With HSE06 ΔSCF on r²SCAN geometries, we obtain for a Ga atom (with a share of the trapped electrons; neighbours O at 1.89, 1.90, 1.95 and 2.19 Å; nearest metal Zn at 2.60 Å; 3.64 Å from the defect) at an O vacancy holding one H (charge -1; as H on metal; the missing O was bonded to 2 In and 2 Zn; nearest metals Zn at 1.8 Å, In at 2.1 Å, Zn at 2.1 Å, In at 2.4 Å and Ga at 3.3 Å) in a-InGaZnO₄ (cooling rate 270 K/ps) (remark: not checked against measurements; a learned potential made the glass; it may ionize in a larger cell; metals trap two of the electrons, and in HSE06 such forms are almost never as stable as charge +1; without the cell's charged background, about 0.2 eV higher per unit of positive charge) a ΔBE(Ga 2p) relative to the Ga mean in the defect-free film of -0.75 eV.
Calculations on S on O's site in beta-Ga2O3 (C2/m) (charge +2, on the O site with 3 Ga at 1.84 to 1.94 Å, atom: Ga with 3 O at 1.80 to 1.84 Å and 1 S at 2.25 Å, 2.2 Å from the defect) with r²SCAN ΔSCF (remark: such values missed their lab check, which had only other elements) yield a Ga 2p binding energy shift with respect to the corresponding site in the pristine bulk of 0.91 eV, a Ga 2p XPS chemical shift vs. the mean of all gallium sites in the defect-free crystal of 0.96 eV, an initial-state contribution to the Ga 2p core-level shift relative to the same site in the perfect crystal of 1.17 eV and a ΔE_B(Ga 2p) due to final-state effects (vs. the same site in the pristine host) of -0.26 eV.